Computed values

ScTaC₂ (R3̄m) by the Boltzmann equation for a metal (r2SCAN, scaled by Ziman's formula, with PBEsol's spin-orbit correction) => phonon contribution to the electrical resistivity at 77 K (Ziman formula) 2.05 uOhm cm
LaCuSb₂ (P4/nmm) by the Boltzmann equation for a metal (r2SCAN, scaled by Ziman's formula, with PBEsol's spin-orbit correction) => phonon contribution to the electrical resistivity at 77 K (Ziman formula) 9.47 uOhm cm
Sc₄Sb₃Se (Cmmm) by the Boltzmann equation for a metal (r2SCAN, scaled by Ziman's formula, with PBEsol's spin-orbit correction) => phonon contribution to the electrical resistivity at 77 K (Ziman formula) 3.07 uOhm cm
Hf2AlN MAX phase (P63/mmc) by the Boltzmann equation for a metal (r2SCAN, scaled by Ziman's formula, with PBEsol's spin-orbit correction) => phonon contribution to the electrical resistivity at 77 K (Ziman formula) 2.46 uOhm cm
Pt₇Sb (Fm3̄m) by the Boltzmann equation for a metal (r2SCAN, scaled by Ziman's formula, with PBEsol's spin-orbit correction) => phonon contribution to the electrical resistivity at 77 K (Ziman formula) 15.50 uOhm cm
Sc₃TaN₄ (P6₃/mmc), spin-orbit: if heavy by the Boltzmann equation for a metal (r2SCAN, scaled by Ziman's formula, with PBEsol's spin-orbit correction) => phonon contribution to the electrical resistivity at 77 K (Ziman formula) 0.99 uOhm cm
Y₃GePo₂ (P3̄m1) by the Boltzmann equation for a metal (r2SCAN, scaled by Ziman's formula, with PBEsol's spin-orbit correction) => phonon contribution to the electrical resistivity at 77 K (Ziman formula) 8.22 uOhm cm
Sc₃As₂Te (I4/mmm) by the Boltzmann equation for a metal (r2SCAN, scaled by Ziman's formula, with PBEsol's spin-orbit correction) => phonon contribution to the electrical resistivity at 77 K (Ziman formula) 2.79 uOhm cm
Th (Fm3̄m), spin-orbit: if heavy by the Boltzmann equation for a metal (r2SCAN, scaled by Ziman's formula, with PBEsol's spin-orbit correction) => phonon contribution to the electrical resistivity at 77 K (Ziman formula) 3.08 uOhm cm